Relaxed structures from a DFT study of interstitial H in amorphous Ga-Zn oxide (Ga:Zn = 1:1)

They can include metastable forms and reference structures, such as a clean host or a free molecule. Learned potentials proposed many of the starting structures, and made any amorphous part.

A periodic cell (Ga36HO90Zn36, charge +1), relaxed in r2SCAN:
163
Lattice="12.6413 0 0 0 12.6413 0 0 0 12.6413" pbc="T T T"
O 7.969 11.994 0.15
Ga 10.447 2.846 0.369
O 5.605 9.761 0.433
Zn 8.889 7.734 0.547
O 3.895 2.6 0.578
O 11.441 4.416 0.573
Zn 12.323 12.541 0.667
O 8.931 5.58 0.966
Ga 4.168 10.869 0.962
O 6.406 4.383 1.114
Ga 11.566 9.21 1.101
Zn 7.709 0.936 1.3
O 2.447 7.565 1.273
O 11.087 11.077 1.305
Zn 2.683 1.189 1.402
O 10.904 7.499 1.454
Zn 7.192 10.815 1.547
O 9.143 2.739 1.706
Ga 5.366 2.958 1.653
Zn 6.331 8.199 1.685
O 1.237 12.364 1.76
Ga 10.918 5.733 1.877
O 8.096 9.061 1.852
Ga 8.048 4.345 2.057
O 5.468 11.655 2.138
O 0.351 9.248 2.434
O 6.679 1.983 2.576
O 0.079 5.618 2.603
Zn 0.99 7.307 2.624
O 3.2 10.296 2.571
O 1.424 2.415 2.719
Ga 1.418 10.757 2.689
O 8.418 12.117 2.722
Zn 3.51 8.346 2.833
Ga 10.238 11.798 2.841
O 11.218 0.69 2.978
O 3.604 0.942 3.111
O 5.307 7.788 3.182
Zn 0.435 0.818 3.322
Zn 10.259 2.325 3.318
O 4.527 3.529 3.319
Ga 0.631 4.019 3.308
O 9.901 5.002 3.268
O 7.247 4.905 3.63
Zn 8.974 9.151 3.584
Ga 4.681 12.248 3.657
Ga 3 2.57 3.932
O 10.442 10.438 4.012
O 11.802 3.284 4.224
O 2.32 7.457 4.189
Ga 7.096 1.779 4.316
H 0.019 8.885 4.268
O 0.905 11.644 4.335
O 2.135 4.305 4.36
Zn 7.564 11.472 4.361
Ga 5.7 4.38 4.493
Zn 8.484 6.044 4.549
O 9.61 7.626 4.494
O 7.234 9.643 4.463
O 8.923 1.722 4.599
O 6.157 0.198 4.791
Ga 6.119 8.266 4.784
Ga 10.825 4.703 4.852
Ga 2.945 5.857 4.908
O 12.569 8.849 5.246
O 3.885 11.609 5.297
O 2.398 1.573 5.409
O 4.692 5.593 5.413
O 11.788 6.154 5.446
Zn 11.745 10.942 5.367
O 6.439 2.996 5.513
Ga 2.177 12.371 5.498
O 7.168 6.969 5.704
Ga 10.925 7.836 5.697
O 8.636 11.766 5.909
Ga 9.619 0.681 5.955
O 9.355 4.543 6.047
O 11.335 0.09 6.187
Zn 1.681 8.207 6.153
O 4.92 8.37 6.151
Zn 5.294 0.029 6.5
O 2.157 6.21 6.575
Zn 4.202 10.016 6.614
Zn 7.864 3.18 6.849
O 10.72 9.594 6.806
Zn 0.282 5.925 6.985
Zn 5.409 6.654 7.027
Ga 9.066 10.494 7.109
Ga 8.13 7.479 7.226
O 2.41 9.657 7.154
O 1.421 12.336 7.166
Zn 2.62 2.007 7.304
O 9.934 7.059 7.286
O 8.894 1.62 7.352
O 3.642 3.614 7.528
Zn 12.378 0.881 7.567
Ga 10.154 5.243 7.598
O 7.84 9.228 7.618
O 11.828 4.519 7.741
O 4.389 0.987 7.883
O 5.324 11.072 7.911
Ga 2.984 5.204 7.959
O 0.249 7.66 7.983
O 0.949 2.17 8.236
O 7.038 6.514 8.339
Ga 11.732 9.045 8.307
Ga 1.707 10.903 8.277
O 6.711 3.495 8.404
O 4.234 6.357 8.574
O 9.169 11.49 8.627
Zn 4.966 2.807 8.71
Zn 6.391 9.677 8.842
Ga 9.201 0.658 8.896
Ga 0.381 3.711 8.947
O 9.257 4.567 9.022
O 0.13 10.412 9.008
O 1.562 5.119 9.122
Ga 4.482 12.24 9.12
O 10.933 1.381 9.167
Ga 7.411 4.962 9.184
O 2.82 11.582 9.641
Zn 0.954 6.945 9.712
O 10.66 8.822 9.741
Zn 10.352 3.166 9.827
O 5.298 8.543 10.121
Zn 9.357 10.214 10.126
O 8.073 1.072 10.236
Ga 4.12 7.136 10.216
O 4.218 2.545 10.504
O 12.145 3.573 10.544
O 7.416 10.129 10.566
O 5.366 12.545 10.651
Zn 11.594 0.648 10.808
O 2.42 7.582 10.81
Zn 12.233 10.559 10.887
O 7.239 4.719 11.014
O 10.588 11.585 10.969
Zn 7.215 12.143 11.017
O 12.286 6.503 11.102
Zn 7.499 2.629 11.215
O 9.43 6.807 11.275
Ga 10.969 7.829 11.291
O 4.317 5.77 11.55
Ga 2.376 11.776 11.461
O 0.606 12.227 11.48
O 9.399 3.382 11.568
Zn 3.324 3.798 11.602
Ga 6.337 8.961 11.576
Ga 4.781 1.329 11.812
Ga 12.626 4.826 11.816
Ga 8.926 5.191 11.774
O 12.574 9.077 12.118
O 1.742 4.638 12.265
Zn 6.051 5.644 12.362
Zn 1.815 8.698 12.363
O 10.017 9.173 12.373
O 2.845 10.28 12.394
O 3.564 0.05 12.614
O 11.337 1.362 12.596
O 6.407 1.808 12.581
Zn 2.697 6.247 12.598
O 6.835 7.446 12.559
Zn 9.639 11.127 12.581

A periodic cell (Ga36HO90Zn36, charge +1), relaxed in HSE06:
163
Lattice="12.6413 0 0 0 12.6413 0 0 0 12.6413" pbc="T T T"
O 7.966 11.979 0.155
Ga 10.447 2.855 0.372
O 5.604 9.758 0.436
Zn 8.898 7.731 0.542
O 3.909 2.6 0.59
O 11.441 4.423 0.567
Zn 12.319 12.534 0.662
O 8.931 5.582 0.961
Ga 4.164 10.858 0.968
O 6.414 4.379 1.114
Ga 11.575 9.207 1.094
Zn 7.682 0.919 1.3
O 2.441 7.556 1.263
O 11.083 11.07 1.31
Zn 2.689 1.185 1.406
O 10.92 7.497 1.443
Zn 7.186 10.808 1.554
O 9.156 2.759 1.715
Ga 5.368 2.969 1.665
Zn 6.341 8.2 1.684
O 8.104 9.057 1.846
O 1.231 12.358 1.76
Ga 10.927 5.736 1.874
Ga 8.056 4.354 2.055
O 5.452 11.645 2.147
O 0.348 9.251 2.438
O 6.671 1.976 2.578
O 0.078 5.609 2.607
Zn 0.994 7.302 2.619
O 3.186 10.278 2.555
O 1.423 2.415 2.727
Ga 1.416 10.755 2.691
O 8.415 12.11 2.723
Zn 3.507 8.332 2.826
Ga 10.234 11.798 2.837
O 11.216 0.682 2.976
O 3.603 0.945 3.116
O 5.31 7.79 3.177
Zn 0.434 0.812 3.313
Zn 10.257 2.314 3.328
O 4.531 3.526 3.328
Ga 0.631 4.016 3.311
O 9.905 5.025 3.264
O 7.245 4.91 3.621
Zn 8.969 9.15 3.588
Ga 4.689 12.264 3.662
Ga 2.997 2.57 3.93
O 10.431 10.451 4.017
O 11.796 3.297 4.218
O 2.322 7.446 4.183
Ga 7.097 1.781 4.313
H 0.009 8.89 4.268
O 0.916 11.648 4.334
O 2.139 4.304 4.351
O 7.216 9.651 4.429
Zn 7.571 11.477 4.376
Ga 5.705 4.385 4.49
O 9.606 7.631 4.503
O 8.918 1.702 4.603
Zn 8.484 6.039 4.561
O 6.158 0.204 4.796
Ga 10.829 4.719 4.84
Ga 6.119 8.27 4.776
Ga 2.942 5.852 4.907
O 12.56 8.848 5.241
O 3.886 11.615 5.293
O 2.409 1.572 5.408
O 4.689 5.588 5.407
Zn 11.74 10.949 5.363
O 6.454 3.005 5.502
O 11.782 6.16 5.457
Ga 2.18 12.375 5.499
O 7.168 6.983 5.7
Ga 10.92 7.838 5.7
O 8.636 11.754 5.926
Ga 9.61 0.67 5.963
O 9.362 4.548 6.031
O 4.932 8.382 6.146
O 11.326 0.093 6.189
Zn 1.671 8.207 6.154
Zn 5.288 0.02 6.506
O 2.152 6.206 6.566
Zn 4.195 10.015 6.617
O 10.722 9.585 6.813
Zn 7.854 3.163 6.865
Zn 0.275 5.928 6.997
Zn 5.403 6.662 7.02
Ga 9.075 10.486 7.12
Ga 8.124 7.479 7.224
O 2.403 9.662 7.151
O 1.419 12.331 7.161
Zn 2.62 2.02 7.298
O 9.922 7.055 7.282
O 8.888 1.604 7.357
O 3.635 3.625 7.547
Zn 12.377 0.88 7.568
Ga 10.149 5.242 7.582
O 7.844 9.226 7.623
O 11.818 4.519 7.741
O 4.388 0.987 7.887
O 5.313 11.073 7.918
Ga 2.979 5.216 7.955
O 0.25 7.664 7.987
O 0.943 2.182 8.223
O 7.036 6.503 8.325
Ga 11.738 9.044 8.309
Ga 1.708 10.907 8.277
O 6.705 3.498 8.414
O 4.22 6.372 8.569
O 9.186 11.484 8.63
Zn 4.957 2.807 8.72
Zn 6.394 9.683 8.85
Ga 9.206 0.648 8.902
Ga 0.377 3.715 8.938
O 9.251 4.559 8.999
O 0.137 10.406 9.004
O 1.548 5.127 9.098
Ga 4.476 12.246 9.123
O 10.927 1.38 9.177
Ga 7.416 4.963 9.181
O 2.815 11.59 9.639
Zn 0.959 6.945 9.72
O 10.675 8.821 9.746
Zn 10.356 3.176 9.825
O 5.305 8.536 10.129
Zn 9.361 10.206 10.128
O 8.075 1.065 10.231
Ga 4.126 7.135 10.216
O 4.218 2.54 10.516
O 12.148 3.586 10.534
O 7.416 10.127 10.572
O 5.359 12.545 10.65
Zn 11.585 0.649 10.822
O 2.431 7.578 10.817
Zn 12.228 10.559 10.882
O 7.252 4.724 11.009
O 10.582 11.583 10.979
Zn 7.208 12.148 11.027
O 12.295 6.508 11.113
Zn 7.51 2.625 11.214
O 9.446 6.796 11.271
Ga 10.974 7.824 11.292
O 4.325 5.771 11.546
Ga 2.377 11.784 11.46
O 0.607 12.222 11.48
O 9.404 3.386 11.57
Zn 3.331 3.79 11.623
Ga 6.337 8.962 11.58
Ga 4.783 1.327 11.815
Ga 12.627 4.826 11.813
Ga 8.928 5.19 11.776
O 12.582 9.085 12.121
O 1.738 4.636 12.258
Zn 6.06 5.642 12.356
Zn 1.826 8.71 12.366
O 10.029 9.164 12.368
O 2.858 10.29 12.382
O 3.557 0.06 12.608
O 11.347 1.378 12.604
O 6.413 1.798 12.569
Zn 2.696 6.249 12.576
O 6.837 7.448 12.555
Zn 9.64 11.117 12.589

A periodic cell (Ga36O90Zn36), relaxed in r2SCAN:
162
Lattice="12.6413 0 0 0 12.6413 0 0 0 12.6413" pbc="T T T"
Zn 2.671 6.249 0.019
O 7.949 12.01 0.139
Ga 10.438 2.857 0.374
O 5.584 9.762 0.449
O 3.891 2.61 0.584
O 11.454 4.405 0.617
Zn 8.889 7.752 0.557
Zn 12.308 12.558 0.671
O 8.931 5.595 0.966
Ga 4.152 10.879 0.97
O 6.412 4.389 1.118
Ga 11.549 9.235 1.059
Zn 7.703 0.948 1.303
O 2.416 7.568 1.325
O 11.06 11.102 1.294
Zn 2.675 1.206 1.406
O 10.883 7.521 1.45
Zn 7.187 10.832 1.546
O 9.13 2.746 1.704
Ga 5.367 2.964 1.656
Zn 6.326 8.214 1.705
O 1.234 12.4 1.749
Ga 10.933 5.758 1.891
O 8.087 9.079 1.857
Ga 8.054 4.361 2.063
O 5.463 11.679 2.129
O 0.375 9.307 2.285
O 6.678 1.995 2.586
O 0.084 5.675 2.624
O 3.198 10.32 2.584
O 1.427 2.45 2.727
Ga 1.407 10.782 2.684
O 8.41 12.144 2.713
Zn 0.911 7.434 2.755
Zn 3.496 8.354 2.836
Ga 10.237 11.824 2.843
O 11.224 0.715 2.934
O 3.605 0.963 3.113
O 5.298 7.805 3.199
Zn 0.435 0.844 3.329
Zn 10.26 2.337 3.312
O 4.532 3.549 3.322
Ga 0.637 4.065 3.313
O 9.907 4.994 3.265
O 7.249 4.933 3.63
Zn 8.98 9.159 3.591
Ga 4.678 12.26 3.656
Ga 2.999 2.596 3.934
O 10.383 10.488 4.035
O 11.814 3.284 4.211
O 2.33 7.488 4.224
Ga 7.104 1.783 4.323
O 0.918 11.679 4.316
O 2.143 4.336 4.368
Zn 7.581 11.486 4.357
Ga 5.705 4.402 4.497
Zn 8.507 6.061 4.548
O 9.648 7.624 4.463
O 7.232 9.658 4.458
O 8.935 1.72 4.598
O 6.15 0.211 4.787
Ga 6.128 8.275 4.795
Ga 10.83 4.689 4.858
Ga 2.94 5.886 4.952
O 3.89 11.612 5.297
O 2.406 1.592 5.409
O 4.698 5.607 5.434
O 11.816 6.114 5.438
O 12.544 8.873 5.437
Zn 11.788 10.766 5.375
O 6.454 3.015 5.509
Ga 2.185 12.387 5.484
Ga 11.017 7.845 5.613
O 7.194 6.987 5.694
Ga 9.633 0.672 5.959
O 8.547 11.825 5.96
O 9.364 4.547 6.054
Zn 1.617 8.288 6.09
O 11.337 0.047 6.174
O 4.951 8.379 6.18
Zn 5.305 0.02 6.506
O 2.157 6.231 6.615
Zn 4.197 10.015 6.622
Zn 7.881 3.202 6.844
O 10.611 9.668 6.861
Zn 0.272 5.997 7.019
Zn 5.415 6.666 7.058
Ga 8.999 10.542 7.144
Ga 8.158 7.508 7.213
O 2.434 9.629 7.201
O 1.462 12.352 7.166
O 8.921 1.653 7.345
Zn 2.61 2.007 7.312
O 9.957 7.079 7.253
Zn 12.378 0.865 7.532
O 3.624 3.62 7.542
Ga 10.169 5.273 7.598
O 7.793 9.239 7.628
O 11.839 4.545 7.763
O 4.396 0.997 7.884
O 5.311 11.079 7.923
Ga 2.972 5.214 7.986
O 0.198 7.621 8.127
O 0.924 2.169 8.227
O 7.059 6.532 8.324
Ga 11.694 9.044 8.256
Ga 1.697 10.899 8.268
O 6.71 3.519 8.39
O 4.25 6.334 8.618
Zn 4.967 2.821 8.706
O 9.023 11.535 8.676
Ga 9.173 0.7 8.905
Zn 6.358 9.665 8.859
Ga 0.383 3.716 8.957
O 9.262 4.591 9.02
O 0.095 10.437 8.954
Ga 4.463 12.25 9.123
O 10.913 1.396 9.173
Ga 7.417 4.981 9.177
O 1.583 5.099 9.187
O 2.803 11.589 9.646
O 10.648 8.853 9.737
Zn 10.354 3.187 9.828
Zn 0.94 6.935 9.788
O 5.274 8.534 10.147
Zn 9.331 10.22 10.12
O 8.045 1.121 10.246
Ga 4.094 7.126 10.255
O 4.223 2.563 10.508
O 12.149 3.565 10.56
O 7.387 10.129 10.583
O 5.357 12.558 10.65
Zn 11.585 0.654 10.801
Zn 12.209 10.56 10.831
O 2.409 7.571 10.88
O 7.231 4.741 11.011
O 10.568 11.598 10.95
Zn 7.212 12.157 10.995
Zn 7.484 2.665 11.237
O 12.253 6.483 11.157
O 9.408 6.836 11.265
Ga 10.96 7.845 11.273
Ga 2.355 11.776 11.467
O 0.584 12.223 11.476
O 9.398 3.413 11.573
Zn 3.329 3.821 11.606
O 4.3 5.766 11.595
Ga 6.319 8.964 11.594
Ga 4.771 1.339 11.813
Ga 12.625 4.81 11.845
Ga 8.919 5.218 11.773
O 12.545 9.075 12.06
O 1.738 4.629 12.301
Zn 6.046 5.655 12.376
Zn 1.774 8.707 12.438
O 9.997 9.194 12.367
O 2.824 10.285 12.408
O 3.55 0.06 12.608
O 11.316 1.371 12.585
O 6.392 1.825 12.594
O 6.826 7.453 12.579
Zn 9.625 11.154 12.568

A periodic cell (Ga36HO90Zn36, charge +1), relaxed in r2SCAN:
163
Lattice="12.6413 0 0 0 12.6413 0 0 0 12.6413" pbc="T T T"
O 11.257 1.399 0.076
O 7.951 11.992 0.172
Ga 10.41 2.936 0.353
Zn 8.732 7.821 0.416
O 5.629 9.828 0.37
O 3.933 2.654 0.557
O 11.427 4.464 0.637
Ga 4.242 10.989 0.887
O 8.947 5.705 0.991
O 6.415 4.454 1.139
Ga 11.586 9.379 1.091
Zn 12.252 0.306 1.246
O 2.355 7.658 1.179
Zn 7.612 0.935 1.271
O 11.094 11.229 1.312
Zn 2.663 1.27 1.402
O 11.395 7.512 1.478
O 1.377 12.399 1.462
Zn 6.221 8.24 1.626
Zn 7.261 10.803 1.6
O 9.074 2.788 1.653
Ga 5.345 3.041 1.683
Ga 10.875 5.794 1.913
O 8.028 8.986 1.871
Ga 8.061 4.431 2.091
O 5.554 11.724 2.119
Zn 0.694 7.364 2.201
O 0.415 9.462 2.368
O 1.494 2.545 2.539
O 3.316 10.383 2.512
Ga 1.558 10.949 2.521
O 6.62 1.985 2.567
O 12.64 5.626 2.725
Zn 3.415 8.405 2.708
O 8.482 12.108 2.76
Ga 10.276 11.724 2.952
O 11.334 0.62 3.114
O 3.617 0.96 3.152
Zn 10.151 2.172 3.153
Ga 0.651 4.028 3.19
O 9.85 4.938 3.24
O 5.219 7.88 3.157
O 4.455 3.574 3.325
Zn 8.963 8.987 3.583
Ga 4.688 12.232 3.634
O 7.208 4.902 3.674
O 10.524 10.164 3.822
Ga 2.886 2.556 3.862
O 2.268 7.299 3.986
O 11.799 3.164 4.08
Ga 7.054 1.789 4.304
O 0.995 11.387 4.277
Zn 12.328 9.883 4.362
Zn 7.629 11.475 4.415
O 2.037 4.242 4.46
Ga 5.643 4.376 4.514
O 9.704 7.481 4.467
H 1.452 7.651 4.456
O 7.292 9.639 4.473
Zn 12.586 1.327 4.554
O 8.884 1.787 4.563
Zn 8.466 5.991 4.637
Ga 6.097 8.308 4.747
O 6.2 0.161 4.799
Ga 10.742 4.496 4.803
Ga 2.875 5.787 4.947
O 1.921 1.51 5.244
O 0.147 8.285 5.31
O 3.864 11.663 5.302
O 4.643 5.626 5.405
O 6.36 2.969 5.521
Ga 2.084 12.257 5.461
O 11.652 5.829 5.64
O 7.152 7.014 5.693
Ga 11.013 7.655 5.718
O 9.037 11.744 5.704
Ga 9.66 0.819 5.942
O 9.298 4.399 6.037
O 11.467 0.89 6.088
O 4.921 8.426 6.133
Zn 5.293 0.052 6.482
O 2.109 6.226 6.606
Zn 4.186 10.057 6.614
Zn 1.508 8.214 6.759
O 10.801 9.409 6.764
Zn 7.781 3.15 6.888
Zn 5.409 6.709 6.999
Ga 9.275 10.472 6.978
Zn 0.275 5.754 7.069
Zn 2.529 1.906 7.226
Ga 8.145 7.52 7.22
O 1.431 12.408 7.181
O 9.902 6.974 7.279
O 2.448 9.73 7.302
O 8.752 1.536 7.359
O 3.546 3.564 7.397
Ga 10.171 5.165 7.526
O 7.934 9.301 7.538
Zn 12.356 1.006 7.745
O 4.332 1.007 7.824
O 11.81 4.406 7.942
Ga 2.991 5.162 7.942
O 5.35 11.128 7.878
O 0.187 7.545 8.131
O 7.025 6.576 8.331
Ga 11.701 9.014 8.338
O 1.062 2.142 8.438
O 6.623 3.55 8.411
Ga 1.691 11.018 8.358
O 4.234 6.336 8.53
O 9.341 11.502 8.491
Zn 4.873 2.823 8.654
Zn 6.467 9.748 8.749
Ga 9.25 0.645 8.904
O 9.213 4.551 8.961
O 0.126 10.38 8.997
Ga 0.459 3.674 9.111
Ga 4.485 12.278 9.099
O 10.948 1.419 9.229
Ga 7.394 5.007 9.157
O 1.618 5.103 9.172
O 2.852 11.65 9.675
Zn 10.401 3.25 9.795
Zn 0.961 6.89 9.814
O 10.633 8.847 9.787
O 5.309 8.596 10.019
Zn 9.369 10.293 10.05
Ga 4.152 7.173 10.15
O 8.158 1.074 10.263
O 4.188 2.613 10.479
O 7.432 10.184 10.504
O 5.426 0.026 10.571
O 12.172 3.555 10.68
O 2.459 7.635 10.772
Zn 11.627 0.716 10.938
Zn 12.253 10.699 10.871
O 10.545 11.643 10.939
O 7.258 4.788 11.001
Zn 7.224 12.186 11.035
Zn 7.554 2.668 11.165
O 12.286 6.527 11.188
O 9.448 6.902 11.317
O 0.628 12.346 11.285
Ga 11.021 7.918 11.362
O 9.419 3.485 11.539
O 4.325 5.82 11.5
Ga 6.305 9.034 11.493
Ga 2.353 11.906 11.512
Zn 3.305 3.837 11.615
Ga 4.817 1.411 11.774
Ga 8.925 5.276 11.773
Ga 12.629 4.859 11.909
O 12.562 9.174 12.065
Zn 1.819 8.83 12.247
O 1.757 4.714 12.311
Zn 6.035 5.65 12.336
O 2.881 10.369 12.354
O 6.453 1.872 12.521
Zn 2.72 6.346 12.52
O 6.758 7.497 12.488
O 10.044 9.198 12.528
O 3.671 0.106 12.599
Zn 9.688 11.252 12.592

A periodic cell (Ga36HO90Zn36, charge +1), relaxed in HSE06:
163
Lattice="12.6413 0 0 0 12.6413 0 0 0 12.6413" pbc="T T T"
O 11.277 1.42 0.084
O 7.951 11.982 0.179
Ga 10.411 2.943 0.351
Zn 8.74 7.818 0.415
O 5.625 9.825 0.374
O 3.946 2.647 0.566
O 11.423 4.471 0.621
Ga 4.233 10.979 0.89
O 8.948 5.697 0.985
O 6.418 4.446 1.134
Ga 11.592 9.378 1.084
O 2.347 7.645 1.175
Zn 12.24 0.309 1.269
Zn 7.588 0.923 1.27
O 11.087 11.223 1.324
Zn 2.664 1.26 1.406
O 11.392 7.513 1.483
O 1.368 12.397 1.468
Zn 6.235 8.246 1.629
Zn 7.253 10.801 1.607
O 9.087 2.803 1.658
Ga 5.343 3.049 1.695
Ga 10.881 5.792 1.906
O 8.037 8.986 1.868
Ga 8.062 4.434 2.083
O 5.536 11.712 2.129
Zn 0.687 7.363 2.197
O 0.407 9.466 2.366
O 1.502 2.557 2.534
O 3.298 10.362 2.49
Ga 1.555 10.946 2.52
O 6.615 1.984 2.568
O 0.001 5.615 2.712
Zn 3.413 8.39 2.703
O 8.477 12.102 2.767
Ga 10.267 11.724 2.955
O 11.32 0.62 3.122
O 3.619 0.968 3.157
Zn 10.143 2.176 3.167
Ga 0.654 4.028 3.192
O 9.859 4.953 3.238
O 5.221 7.878 3.152
O 4.46 3.574 3.331
Zn 8.963 8.994 3.591
Ga 4.699 12.256 3.64
O 7.208 4.909 3.659
O 10.517 10.182 3.844
Ga 2.883 2.559 3.855
O 2.264 7.293 3.993
O 11.8 3.175 4.08
Ga 7.054 1.793 4.303
O 1.009 11.383 4.276
O 7.273 9.645 4.45
Zn 12.327 9.888 4.356
Zn 7.632 11.477 4.431
O 2.043 4.245 4.45
Ga 5.649 4.384 4.508
O 9.698 7.487 4.477
H 1.454 7.646 4.456
Zn 12.571 1.338 4.57
O 8.878 1.772 4.569
Zn 8.467 5.987 4.641
Ga 6.095 8.308 4.74
O 6.199 0.171 4.803
Ga 10.753 4.516 4.795
Ga 2.874 5.784 4.949
O 1.921 1.51 5.238
O 0.137 8.291 5.311
O 3.865 11.669 5.294
O 4.64 5.622 5.4
O 6.376 2.984 5.51
Ga 2.086 12.261 5.457
O 11.656 5.839 5.643
O 7.153 7.023 5.686
Ga 11.009 7.659 5.719
O 9.025 11.742 5.73
Ga 9.653 0.813 5.949
O 9.308 4.404 6.022
O 11.455 0.889 6.094
O 4.93 8.433 6.128
Zn 5.289 0.037 6.489
O 2.11 6.222 6.601
Zn 4.18 10.053 6.616
Zn 1.501 8.216 6.751
O 10.794 9.402 6.778
Zn 7.779 3.139 6.899
Zn 5.404 6.715 6.995
Ga 9.277 10.467 6.991
Zn 0.268 5.77 7.082
Zn 2.53 1.915 7.225
Ga 8.14 7.52 7.213
O 1.43 12.402 7.173
O 9.893 6.969 7.273
O 2.442 9.732 7.298
O 8.757 1.53 7.366
O 3.544 3.571 7.414
Ga 10.165 5.164 7.514
O 7.934 9.297 7.541
O 4.332 1.005 7.826
Zn 12.35 0.998 7.751
O 11.799 4.41 7.937
Ga 2.989 5.171 7.939
O 5.344 11.126 7.883
O 0.193 7.555 8.135
O 7.026 6.566 8.316
Ga 11.705 9.016 8.341
O 1.051 2.154 8.418
O 6.623 3.553 8.417
Ga 1.691 11.018 8.352
O 4.225 6.343 8.531
O 9.347 11.497 8.498
Zn 4.871 2.822 8.662
Zn 6.471 9.752 8.759
Ga 9.254 0.637 8.909
O 9.208 4.543 8.943
O 0.13 10.382 8.988
Ga 0.452 3.679 9.096
O 1.6 5.111 9.144
Ga 4.482 12.281 9.098
O 10.945 1.412 9.239
Ga 7.398 5.008 9.153
O 2.853 11.649 9.665
Zn 10.404 3.254 9.789
Zn 0.966 6.891 9.818
O 10.647 8.846 9.793
O 5.316 8.586 10.031
Zn 9.374 10.286 10.054
Ga 4.157 7.17 10.154
O 8.154 1.066 10.254
O 4.19 2.604 10.489
O 7.432 10.181 10.512
O 5.418 0.018 10.571
O 12.173 3.569 10.664
O 2.468 7.629 10.778
Zn 12.253 10.698 10.863
O 10.543 11.639 10.949
Zn 11.63 0.709 10.954
O 7.272 4.796 10.994
Zn 7.218 12.19 11.043
Zn 7.562 2.662 11.161
O 12.297 6.532 11.197
O 9.468 6.892 11.322
O 0.639 12.339 11.267
Ga 11.028 7.916 11.364
O 9.422 3.485 11.537
O 4.332 5.82 11.504
Ga 6.304 9.035 11.5
Ga 2.359 11.904 11.501
Zn 3.318 3.829 11.636
Ga 4.817 1.403 11.777
Ga 8.931 5.273 11.773
Ga 12.63 4.858 11.901
O 12.568 9.177 12.066
O 1.755 4.708 12.297
Zn 6.048 5.654 12.329
Zn 1.828 8.831 12.253
O 2.887 10.372 12.34
O 6.457 1.857 12.507
Zn 2.716 6.339 12.508
O 6.766 7.502 12.488
O 10.055 9.192 12.526
O 3.665 0.104 12.595
Zn 9.69 11.245 12.6
